First-principles data

## Si5C [P3m1, trigonal], phosphorus incorporated on the carbon sublattice (PC), 1 out of 4
GGA-PBE results
electronic density of states near the Fermi level (within about 0.4 eV): 0.111 states/eV per atom

## NbWTe2S2, 2D sheet
GGA-PBEsol results
remark: doubtful
electronic density of states near the Fermi level (within about 0.4 eV): 0.517 states/eV per atom

## Ir (iridium)
r²SCAN+rVV10 results
electronic density of states near the Fermi level (within about 0.4 eV): 0.874 states/eV per atom

## TaSiC2 [P3m1, trigonal]
rev-vdW-DF2 results
electronic density of states near the Fermi level (within about 0.4 eV): 0.250 states/eV per atom

## Hf4Zr2C3N3 [Cm]
r2SCAN meta-GGA results
electronic density of states near the Fermi level (within about 0.4 eV): 0.217 states/eV per atom

## MoNiCuAl [Pmmm, orthorhombic]
r2SCAN meta-GGA results
electronic density of states near the Fermi level (within about 0.4 eV): 0.907 states/eV per atom

## IrCoAl2 [P4/mmm, tetragonal], neutral cobalt vacancy (VCo), simulation box of 32 atoms
GGA-PBEsol results
electronic density of states near the Fermi level (within about 0.4 eV): 0.298 states/eV per atom
spin polarisation of the electronic states near the Fermi level: 0.34 %
net spin magnetic moment per cell: 0.342 Bohr magnetons
largest atomic spin magnetic moment: 0.102 Bohr magnetons

## Ba2Ag2CS [P-6m2, hexagonal], neutral barium vacancy (VBa), simulation box of 24 atoms
GGA-PBEsol results
electronic density of states near the Fermi level (within about 0.4 eV): 0.365 states/eV per atom

## SnSi3C2Ge2 [P3m1], Sb substituting for Sn, 1 in 4
GFN1-xTB (tight binding) results
electronic density of states near the Fermi level (within about 0.4 eV): 0.162 states/eV per atom

## NbPt2Al3 [Pmc21, orthorhombic]
GGA-PBEsol results
electronic density of states near the Fermi level (within about 0.4 eV): 0.465 states/eV per atom

## Pt8Ge3Si5 [Pm, monoclinic], neutral nitrogen at an interstitial site (N_i), simulation box of 32 atoms
r2SCAN meta-GGA results
electronic density of states near the Fermi level (within about 0.4 eV): 0.242 states/eV per atom

## Hf5CN4 [R-3m, rhombohedral], neutral nitrogen vacancy (VN) (site 1 of 2), simulation box of 30 atoms
r2SCAN meta-GGA results
remark: doubtful
electronic density of states near the Fermi level (within about 0.4 eV): 0.272 states/eV per atom